crystal	symmetry	system	theory	remark	result	experiment
YOs2P2	I4/mmm	-	DFT-r2SCAN	-	lowest ω_opt(Γ) (< 0 if imaginary) 50.80 cm^-1	-
tetragonal VTaNbC₃	P4mm	-	PET-OMat-S (machine-learned potential)	-	lowest ω_opt(Γ) (< 0 if imaginary) 84.29 cm^-1	-
wurtzite ZnS	P63mc	+2.25% shear strain between [0001] and [1-100]	DFT-r2SCAN	-	lowest ω_opt(Γ) (< 0 if imaginary) 71.90 cm^-1; mean electronic dielectric constant ε∞ 5.383; orientationally averaged refractive index in the long-wavelength limit 2.320	unstrained ZnS (zincblende, F-43m): electronic permittivity 5.14, refractive index 2.3
tetragonal Mg₃Pt₂Au	P4/mmm	biaxial ε∥ = -0.75%, (110) plane	DFT-HSE06	-	lowest ω_opt(Γ) (< 0 if imaginary) 59.51 cm^-1	-
monoclinic Ag₂PbBr₄	C2/m	biaxial ε∥ = -0.75%, (010) plane	DFT-HSE06	-	lowest ω_opt(Γ) (< 0 if imaginary) 22.09 cm^-1	-
rhombohedral Al₃B₂Sb₅	R3m	-	DFT-r2SCAN	-	lowest ω_opt(Γ) (< 0 if imaginary) 40.00 cm^-1; average κL at room temperature 26.14 W/(m K); lattice thermal conductivity κ⊥ (normal to c) at room temperature 30.69 W/(m K); mean κ_lat of the monoisotopic crystal at room temperature 27.50 W/(m K)	-
orthorhombic La₂S₂Se	Immm	-	DFT-r2SCAN	-	lowest ω_opt(Γ) (< 0 if imaginary) 56.05 cm^-1	-
tetragonal Au₂InAlSe₄	I-4	-	PET-MAD-S 1.6 (machine-learned potential)	-	lowest ω_opt(Γ) (< 0 if imaginary) -35.13 cm^-1	-
cubic Sr₃SbBr₃	Pm-3m	-	DFT-PBEsol	-	lowest ω_opt(Γ) (< 0 if imaginary) 35.90 cm^-1; mean electronic dielectric constant ε∞ 5.073; average κL at room temperature 1.873 W/(m K); mean κ_lat of the monoisotopic crystal at room temperature 1.880 W/(m K); orientationally averaged refractive index in the long-wavelength limit 2.252; birefringence Δn (ne − no) 0.000	-
orthorhombic AlGa₂NAs₂	Imm2	-	SevenNet-l3i5 (machine-learned potential)	-	lowest ω_opt(Γ) (< 0 if imaginary) 67.85 cm^-1	-
trigonal AuAgCl₆	P312	-	DFT-r2SCAN	-	lowest ω_opt(Γ) (< 0 if imaginary) 46.98 cm^-1	-
rhombohedral MgCd₂WO₆	R3	at 7.5 gigapascals	DFT-PBEsol	-	lowest ω_opt(Γ) (< 0 if imaginary) 25.79 cm^-1; mean electronic dielectric constant ε∞ 5.584; orientationally averaged refractive index in the long-wavelength limit 2.363; birefringence Δn (ne − no) -0.035	-
Mg2LuNbO6	R3	-	DFT-r2SCAN	-	lowest ω_opt(Γ) (< 0 if imaginary) 155.7 cm^-1; mean electronic dielectric constant ε∞ 4.095; orientationally averaged refractive index in the long-wavelength limit 2.024; birefringence Δn (ne − no) -0.037	-
triclinic MgZnSeS	P1	-	DFT-r2SCAN	-	lowest ω_opt(Γ) (< 0 if imaginary) 61.16 cm^-1	-
CuAl2-type In₂Cu	-	+4.5% shear, axes [001] and [100]	DFT (LDA)	-	lowest ω_opt(Γ) (< 0 if imaginary) 72.76 cm^-1	-
monoclinic Ta₅Mo	C2/m	-	DFT-PBEsol	-	lowest ω_opt(Γ) (< 0 if imaginary) 107.1 cm^-1	-
monoclinic InSe	C2/m	uniaxial ε_[001] = -4.5%, ε⊥ = 0	rVV10	doubtful: it relaxed to a cell whose proportions differ from the given one's by over 8%	lowest ω_opt(Γ) (< 0 if imaginary) 44.95 cm^-1	-
orthorhombic Ni₅Al	Cmmm	-	DFT-HSE06	doubtful	lowest ω_opt(Γ) (< 0 if imaginary) -308.2 cm^-1	-
tetragonal TiZrW₂Si₂	I4mm	-	DFT-HSE06	-	lowest ω_opt(Γ) (< 0 if imaginary) 139.8 cm^-1	-
Ta5V	Cmmm	-	HISS	-	lowest ω_opt(Γ) (< 0 if imaginary) 76.72 cm^-1	-
NbNi2Si3	P-4m2	-	DFT-r2SCAN	-	lowest ω_opt(Γ) (< 0 if imaginary) 145.8 cm^-1	-
tetragonal LiZnPO₄	I-4	-	PET-OMAD-S+D3(BJ) (machine-learned potential)	-	lowest ω_opt(Γ) (< 0 if imaginary) 158.9 cm^-1; average κL at room temperature 7.899 W/(m K); lattice thermal conductivity κ⊥ (normal to c) at room temperature 6.993 W/(m K); phonon thermal conductivity along the c-axis at room temperature 9.710 W/(m K); mean κ_lat of the monoisotopic crystal at room temperature 8.063 W/(m K)	-
orthorhombic BaCaSnO₄	Cmcm	constrained to the BaSrSnO₄ lattice	SevenNet-0 (machine-learned potential)	-	lowest ω_opt(Γ) (< 0 if imaginary) -166.9 cm^-1	-
trigonal InGaAlN₃	P3m1	at 2.5 gigapascals	DFT-r2SCAN	-	lowest ω_opt(Γ) (< 0 if imaginary) 91.45 cm^-1; average κL at room temperature 72.33 W/(m K); lattice thermal conductivity κ⊥ (normal to c) at room temperature 86.57 W/(m K); phonon thermal conductivity along the c-axis at room temperature 43.84 W/(m K); mean κ_lat of the monoisotopic crystal at room temperature 74.46 W/(m K)	-
orthorhombic InAl₅PAs₅	Pmm2	at 2 gigapascals	DFT-r2SCAN	-	lowest ω_opt(Γ) (< 0 if imaginary) 54.75 cm^-1; average κL at room temperature 32.96 W/(m K); mean κ_lat of the monoisotopic crystal at room temperature 33.00 W/(m K)	-
MgZnTe2	Pmc21	+1.2% biaxial strain in the (100) plane	DFT-PBEsol	-	lowest ω_opt(Γ) (< 0 if imaginary) 36.96 cm^-1; mean electronic dielectric constant ε∞ 7.060; orientationally averaged refractive index in the long-wavelength limit 2.657	-
monoclinic CsRbAuSb	P2₁/m	constrained to the CsRbAgSb lattice	DFT-PBEsol	-	lowest ω_opt(Γ) (< 0 if imaginary) 25.26 cm^-1	-
trigonal InGa₃P₃Sb	P3m1	-	PET-OMat-S (machine-learned potential)	-	lowest ω_opt(Γ) (< 0 if imaginary) 36.16 cm^-1	-
monoclinic V₂Al₃	C2/m	+1% [001] uniaxial strain	DFT-PBEsol	-	lowest ω_opt(Γ) (< 0 if imaginary) 188.5 cm^-1	-
trigonal MgLaNi₂P₂	P-3m1	biaxial ε∥ = -1.5%, (11-20) plane	DFT-PBEsol	-	lowest ω_opt(Γ) (< 0 if imaginary) 123.8 cm^-1	-
TaGa2Al3	P-4m2	-	DFT-PBEsol	-	lowest ω_opt(Γ) (< 0 if imaginary) 94.03 cm^-1	-
monoclinic PdGeS₄	P2/m	at 8 gigapascals	DFT (LDA)	-	lowest ω_opt(Γ) (< 0 if imaginary) 123.9 cm^-1	-